Computed values

r2SCAN+D3(BJ) gives pyrite-type MgO<sub>2</sub> (remark: without LO-TO splitting) a highest Γ-point phonon frequency of 916 1/cm. PBEsol predicts that monoclinic CaMg<sub>5</sub>Se<sub>6</sub> (calcium magnesium selenide) (space group C2/m, No. 12) (at 2 GPa) (remark: without LO-TO splitting) has a highest Γ-point phonon frequency of 324 1/cm.